| crystal | symmetry | case | lab value | method | remark | electron affinity (EA) [eV] |
|---|---|---|---|---|---|---|
| magnesium silicon diphosphide (010) surface | Pna2₁, orthorhombic | 4.0 Å thick film | - | HSE06@PBE | - | 4.01 |
| rock-salt rubidium fluoride (001) surface | - | 11.5 Å thick film | - | GGA-PBEsol | - | 0.74 |
| ZrHfN₂Cl₂ | R3m, rhombohedral | 2D form, layer count 2 | - | GGA-PBEsol | doubtful | 4.83 |
| SnGeS₂ | Pmc2₁, orthorhombic | 2D form, 1L nanosheet | - | rev-vdW-DF2 | doubtful | 3.27 |
| W3S5Te | Cm | sheet, 1 layer | - | LDA | doubtful | 3.32 |
| In₂TeSe | R3m, rhombohedral | 2D form, layer count 3 | - | revPBE+D3 | doubtful | 3.96 |
| m-zirconium oxide (001) surface | - | 10.6 Å thick film | ZrO2 (phase not stated): electron affinity = 2.4 eV | GGA-PBEsol | - | 3.28 |
| InSc₂Y₂N₅ (110) surface | I4mm, tetragonal | 9.4 Å thick film | - | GGA-PBE | - | 2.28 |
| ScAlN2 | P3m1 | (11-20) surface, 8.3 Å film | - | GGA-PBEsol | - | 2.18 |
| m-hafnium dioxide (001) surface | - | 5.2 Å thick film | HfO2 (phase not stated): electron affinity = 2.5 eV | HSE06@PBE | - | 2.25 |
| ZrHfSr₂N₄ (010) surface | C2/m, monoclinic | 8.3 Å thick film | - | LDA | - | 1.93 |
| TiHfS₄ (010) surface | Cmmm, orthorhombic | 8.4 Å thick film | - | r²SCAN | - | 5.89 |